HSE06 ΔSCF on r²SCAN+rVV10 geometries predicts that a C atom (in C6H17HfN2; bonded to 3 H and N; 3.9 Å above the adsorbate-free surface's top heavy atom) of the adsorbed product of the step O-Hf(NEtMe)3* + H2 → O-HfH(NEtMe)2* + HNEtMe (earlier: Hf(NEtMe)4 binds at O-H and loses NEtMe as HNEtMe) on (101) face of alpha-cristobalite SiO2 carrying 4.9 hydroxyls per square nanometre as single silanols (areal coverage of 0.61 per square nanometer) (remark: its lab check passed, but had no case like this; the product may have lower forms) has a core-level C 1s binding energy (from the vacuum level of the adsorbate-free surface, calibrated to one measured line) of 290.70 eV.